Simulation summary

the reaction Ni(CH2CHCH2)Cp(g) + 21 O3(g) → Ni(s) + 8 CO2(g) + 21 O2(g) + 5 H2O(g) by rev-vdW-DF2 (remark: this method missed its lab check, putting depositions too far uphill) → electronic contribution to the reaction energy -72.44 eV, free energy of reaction, ΔGr, at 200 °C and a partial pressure of 1 bar for each gas -80.19 eV, free energy of reaction, ΔGr, at 300 °C and a partial pressure of 1 bar for each gas -81.90 eV, free energy of reaction, ΔGr, at 400 °C and a partial pressure of 1 bar for each gas -83.56 eV